formula	system	functional	remark	result
a-Si3N4 with F and NH after structural rearrangement	one impact of a neutral 50 eV Ar atom, incident 30° off normal, on a line 0.63 Å from N 1.0 Å below the top and 1.27 Å from H 0.8 Å below the top, slab at 0 K, depth measured down from the highest host atom, negative above it	r2SCAN molecular dynamics	one trajectory, not a mean; a learned potential made the glass	kinetic energy (KE) of the substrate atoms at a simulation time of 0.8 fs 0.00 eV; kinetic energy (KE) of the substrate atoms at a simulation time of 5 fs 0.00 eV; kinetic energy (KE) of the substrate atoms at a simulation time of 9.2 fs 0.00 eV; kinetic energy (KE) of the substrate atoms at a simulation time of 13.4 fs 0.02 eV; kinetic energy (KE) of the substrate atoms at a simulation time of 17.7 fs 0.12 eV; kinetic energy (KE) of the substrate atoms at a simulation time of 22.2 fs 2.45 eV
α-quartz SiO2(0001) with 9.7 geminal silanols per nm²	one impact of a neutral 25 eV Ar atom, incident along the normal, on a line that passes 1.53 Å from O at the top and 1.77 Å from H 0.1 Å below the top, slab at 0 K, depths below the host's highest atom, negative above it	r2SCAN molecular dynamics	the total energy wasn't well conserved; one trajectory, not a mean	kinetic energy (KE) of the substrate atoms at a simulation time of 289.4 fs 7.33 eV; kinetic energy (KE) of the substrate atoms at a simulation time of 329.9 fs 7.02 eV
clean (110) surface of molybdenum	one impact of a neutral 75 eV Ar atom, 0° off-normal, 0 K slab, initial line of flight 0.87 Å from Mo in the top layer and 0.84 Å from Mo at z = 2.1 Å, depth z positive into the slab from the outermost host atom	r2SCAN molecular dynamics	one trajectory, not a mean	kinetic energy (KE) of the substrate atoms at a simulation time of 362.1 fs 10.40 eV
Si(100)-(2×1), with one Br on each dimer atom	one impact of a neutral 5 eV Cl atom, incident along the normal, aimed at a point 0.1 Å from the highest Si atom, on a line that passes 0.77 Å from Br 2.1 Å above the top and 0.10 Å from Si at the top, slab at 0 K, depths below the host's highest atom, negative above it	r2SCAN molecular dynamics	one trajectory, not a mean	kinetic energy (KE) of the substrate atoms at a simulation time of 1.3 fs 0.00 eV; kinetic energy (KE) of the substrate atoms at a simulation time of 13 fs 0.00 eV; kinetic energy (KE) of the substrate atoms at a simulation time of 24.7 fs 0.00 eV; kinetic energy (KE) of the substrate atoms at a simulation time of 36.7 fs 0.06 eV; kinetic energy (KE) of the substrate atoms at a simulation time of 45.6 fs 0.69 eV; kinetic energy (KE) of the substrate atoms at a simulation time of 57.5 fs 2.58 eV